Calculated properties

According to PBEsol on rescaled r2SCAN geometries, a free-standing (100) slab, 0.71 nm thick, of CoSi<sub>2</sub> (Fm-3m) (5 atomic layers thick, Si-terminated top and bottom, top side covered with 7.1 ordered F adatoms per nm²) (remark: not checked against measurements) has an adsorption energy per F atom relative to ½ F<sub>2</sub> (negative = bound, no ZPE) of -4.13 eV.